Simulation summary

## trigonal Sn2CuCoSc2 (P3m1), partner: MgO(001)
a learned potential, on a structure that it relaxed and DFT didn't results
interfacial adhesion work W_adh with MgO(001) (relaxed and evaluated with an ML potential, without DFT relaxation): 0.82 J m-2
wetting ratio with the (001) surface of MgO predicted by a machine-learning force field on a geometry optimised by that force field and not by DFT: 0.24